Computed values

VTaNbC3 [Imm2] by DFT (LDA) -> average DOS within approximately ±0.2 eV of the Fermi level 0.455 states/eV per atom
tetragonal IrMoNiZn [I-4m2] by DFT-r2SCAN -> average DOS within approximately ±0.2 eV of the Fermi level 0.725 states/eV per atom, average band velocity magnitude at EF 2.771 10⁵ m/s, Drude plasma energy ħω_p averaged over directions 4.025 eV, ωp (basal plane) 4.466 eV, Drude plasma frequency for light polarized along c 2.949 eV, ρ0λ averaged over transport directions 10.87 10⁻¹⁶ Ω m²
SrIrZn [Imma] by MS-B86bl -> average DOS within approximately ±0.2 eV of the Fermi level 0.686 states/eV per atom
tetragonal Co2PdPt5 [I4/mmm], under uniaxial strain of +2.4% in the [001] direction by DFT-HSE06 -> average DOS within approximately ±0.2 eV of the Fermi level 0.480 states/eV per atom, spin polarisation near the Fermi level -18.82 %, maximum local spin moment 2.523 μB, applied uniaxial stress (σ > 0 for tension) 4.142 GPa
Pt2Cu5Ni [I4/mmm], -1% biaxial strain in the (100) plane by AM05 (remark: doubtful: the average over energy may be far from the value at the Fermi level itself, and can even change the other way) -> average DOS within approximately ±0.2 eV of the Fermi level 0.770 states/eV per atom
rhombohedral ordered InP0.5Sb0.5 [R3m], under an applied pressure of 3 GPa by r²SCAN+SOC -> average DOS within approximately ±0.2 eV of the Fermi level 0.019 states/eV per atom
tetragonal CdNbPt2 [P4/mmm] by vdW-DF-C09 -> average DOS within approximately ±0.2 eV of the Fermi level 0.407 states/eV per atom, average band velocity magnitude at EF 6.248 10⁵ m/s
TiPdAu [I4mm] by vdW-DF-cx -> average DOS within approximately ±0.2 eV of the Fermi level 0.512 states/eV per atom, average band velocity magnitude at EF 3.713 10⁵ m/s
trigonal ordered Si0.5Ge0.25Sn0.25 [P3m1] by LDA+SOC -> average DOS within approximately ±0.2 eV of the Fermi level 0.137 states/eV per atom
CoPdGe4 [R-3m], -3% biaxial strain in the (0001) plane, other dimensions held by DFT (LDA) -> average DOS within approximately ±0.2 eV of the Fermi level 0.343 states/eV per atom
NbAl2 [Cmmm] by DFT-PBEsol -> average DOS within approximately ±0.2 eV of the Fermi level 0.429 states/eV per atom
orthorhombic C2NVW2 [Amm2] by DFT-PBEsol -> average DOS within approximately ±0.2 eV of the Fermi level 0.143 states/eV per atom, VRH shear modulus G 279.6 GPa, E_VRH 674.2 GPa, Drude plasma energy ħω_p averaged over directions 2.320 eV, ρ0λ averaged over transport directions 37.00 10⁻¹⁶ Ω m², polycrystalline Poisson's ratio ν (Hill average) 0.206
rhombohedral Mo2Ti3 [R-3m], +2% (0001) biaxial strain, out-of-plane dimension fixed by HISS -> average DOS within approximately ±0.2 eV of the Fermi level 0.579 states/eV per atom, strain energy per atom 17.22 meV per atom, mean in-plane stress σ∥ (positive = tensile) 7.992 GPa
tetragonal AuNbTi [P4/nmm], +2.4% axial strain along [100] at fixed cross-section by DFT-PBEsol -> average DOS within approximately ±0.2 eV of the Fermi level 0.923 states/eV per atom, strain energy per atom 6.427 meV per atom, applied uniaxial stress (σ > 0 for tension) 5.068 GPa
trigonal AlN2Nb [P3m1] by DFT-PBEsol -> average DOS within approximately ±0.2 eV of the Fermi level 0.444 states/eV per atom, average band velocity magnitude at EF 3.091 10⁵ m/s, Drude plasma energy ħω_p averaged over directions 3.210 eV, ωp (basal plane) 3.250 eV, Drude plasma frequency for light polarized along c 3.127 eV, ρ0λ averaged over transport directions 16.64 10⁻¹⁶ Ω m²
rhombohedral OSc2Zn [R3m] by DFT (LDA) -> average DOS within approximately ±0.2 eV of the Fermi level 0.757 states/eV per atom, average band velocity magnitude at EF 2.305 10⁵ m/s
Ca2RhN2 [I4/mmm] by DFT-HSE06 -> average DOS within approximately ±0.2 eV of the Fermi level 0.516 states/eV per atom
W4C3 [Cmmm] by r²SCAN+SOC -> average DOS within approximately ±0.2 eV of the Fermi level 0.335 states/eV per atom
cubic AuNi4Sc [F-43m], under uniaxial strain of +3.6% in the [111] direction by SOGGA -> average DOS within approximately ±0.2 eV of the Fermi level 1.085 states/eV per atom, strain energy per atom 11.89 meV per atom, applied uniaxial stress (σ > 0 for tension) 8.388 GPa
cubic AlPt3, under uniaxial strain of -0.75% in the [111] direction by DFT-r2SCAN -> average DOS within approximately ±0.2 eV of the Fermi level 0.647 states/eV per atom, average band velocity magnitude at EF 4.029 10⁵ m/s, strain energy per atom 0.820 meV per atom, applied uniaxial stress (σ > 0 for tension) -2.406 GPa
trigonal AlGa2Pt2 [P-3m1], keeping the Ni2Ga2Al lattice by DFT-r2SCAN -> average DOS within approximately ±0.2 eV of the Fermi level 0.148 states/eV per atom, Drude plasma energy ħω_p averaged over directions 6.285 eV, ωp (basal plane) 6.656 eV, Drude plasma frequency for light polarized along c 5.467 eV, ρ0λ averaged over transport directions 14.74 10⁻¹⁶ Ω m², resistivity–mean free path product in the basal plane 13.09 10⁻¹⁶ Ω m²
tetragonal Al2BaInPd [I4mm] by SG4 -> average DOS within approximately ±0.2 eV of the Fermi level 0.526 states/eV per atom
orthorhombic MoNb [Cmmm] by SCAN+rVV10 -> average DOS within approximately ±0.2 eV of the Fermi level 0.593 states/eV per atom, average band velocity magnitude at EF 7.910 10⁵ m/s
rhombohedral ordered ScTe0.5S0.5 [R-3m], keeping the Y2TeS lattice by DFT-PBEsol -> average DOS within approximately ±0.2 eV of the Fermi level 0.534 states/eV per atom, average band velocity magnitude at EF 2.375 10⁵ m/s, Drude plasma energy ħω_p averaged over directions 1.630 eV, ωp (basal plane) 1.926 eV, ρ0λ averaged over transport directions 61.36 10⁻¹⁶ Ω m², resistivity–mean free path product in the basal plane 44.13 10⁻¹⁶ Ω m²
trigonal Ga3NPSb [P3m1], under an applied pressure of 8 GPa by HSEsol (remark: doubtful) -> average DOS within approximately ±0.2 eV of the Fermi level 0.086 states/eV per atom
tetragonal CGa2Hf6 [P4/mmm] by HSE12s -> average DOS within approximately ±0.2 eV of the Fermi level 0.694 states/eV per atom
orthorhombic C4Hf2NbTi [Pmm2] by DFT (LDA) -> average DOS within approximately ±0.2 eV of the Fermi level 0.239 states/eV per atom
tetragonal CuNi [I41/amd], keeping the AuCu lattice by PBEsol+SOC -> average DOS within approximately ±0.2 eV of the Fermi level 1.628 states/eV per atom, maximum local spin moment 0.422 μB, largest absolute orbital contribution to an atom's magnetic moment 0.074 μB
Ta3Ni [Pm-3n] by SOGGA -> average DOS within approximately ±0.2 eV of the Fermi level 0.979 states/eV per atom
trigonal HfSe2SnTe2 [P-3m1], under uniaxial strain of -1.2% in the [0001] direction by OFR2 -> average DOS within approximately ±0.2 eV of the Fermi level 0.147 states/eV per atom
orthorhombic N2Nb2RuTi [Imm2] by DFT-PBEsol -> average DOS within approximately ±0.2 eV of the Fermi level 0.470 states/eV per atom, VRH shear modulus G 116.9 GPa, E_VRH 302.6 GPa, Drude plasma energy ħω_p averaged over directions 2.443 eV, ρ0λ averaged over transport directions 22.75 10⁻¹⁶ Ω m², polycrystalline Poisson's ratio ν (Hill average) 0.294
hexagonal SnTi2 [P63/mmc], (0001) in-plane biaxial strain of -3% by DFT (LDA) -> average DOS within approximately ±0.2 eV of the Fermi level 0.577 states/eV per atom, strain energy per atom 37.74 meV per atom, mean in-plane stress σ∥ (positive = tensile) -11.78 GPa